{"formula": "W(CH3)F5 adsorbate on W(110)", "xc": "rev-vdW-DF2", "remark": "some starts fell apart, so it may be short-lived", "length of the longest W-F bond within the adsorbed species [Å]": 2.18}